[PET-OMAD-S (machine-learned potential)] TaNbN₂ (P6̄m2): VRH shear modulus G = 180.2 GPa, VRH Young's modulus = 451.7 GPa, second-order elastic constant C11 = 527.4 GPa, second-order elastic constant C12 = 202.3 GPa, second-order elastic constant C13 = 187.8 GPa, second-order elastic constant C33 = 538.5 GPa
[PBE] Nb₃Te₄(0001) slab (P6₃/m), thickness t = 9.1 Å: E_vac − E_F = 4.44 eV
[WC] TaW(010) slab (Cmmm), thickness t = 6.9 Å: calculated energy band gap = 0.00 eV
[PET-OMAD-S (machine-learned potential)] KSn₂AsBr₂(112̄0) slab (P6̄m2), thickness t = 8.3 Å: specific surface energy = 0.28 J/m2
[PBEsol+D3(BJ)] t-BaSnF₄: calculated min. direct gap = 3.461 eV
[PBE] Mg3Ru2 (P4132), (001) surface, 3.5 Å film: DOS within ~0.2 eV of E_F = 1.019 states/eV per atom
[r2SCAN] Ga₅As₄Sb (Cm), neutral missing arsenic atom (site 2 of 4), cell size N_atoms = 30: calculated largest energy gap near the Fermi level = 0.277 eV, calculated energy separation between the highest filled and lowest empty states = 0.000 eV
[PBEsol] hexagonal WC (P-6m2), neutral O interstitial, 36-atom cell (remark: doubtful: the average over energy may be far from the value at the Fermi level itself, and can even change the other way): DOS within ~0.4 eV of E_F = 0.163 states/eV per atom
[SevenNet-0 (machine-learned potential)] In3Ga3As2PSb3 (Pm): formation energy per atom = -0.18 eV/atom
[PBE0@PBE] InGa₄AlN₆(010) slab (Cm), thickness t = 4.9 Å: calculated min. direct gap = 3.130 eV
[PET-OMAD-S+D3(BJ) (machine-learned potential)] Bi3SbTe6 (Cm), sheet, 1 layer: cleaving energy = 0.73 J/m2
[PBEsol] Ti₃CN₂ (C2/m), neutral missing titanium atom (site 1 of 4), 36-atom simulation cell, with respect to the elemental phases: formation enthalpy = 4.63 eV